{"formula": "H_i in the interface region of HfO2 on Ga-terminated GaAs(001)", "case": "5.4 Å into the GaAs from interface 2, the lower cation-terminated (001) face of GaAs against HfO2, bonded to 1 As + 1 Ga at charge +1, bonded to 1 Ga at charge -1", "xc": "HISS", "remark": "one site in one model; shallow levels aren't counted; its depth differs with its charge", "stable charge with the Fermi level at the VBM of GaAs [e]": 1, "stable charge with the Fermi level at the CBM of GaAs [e]": -1}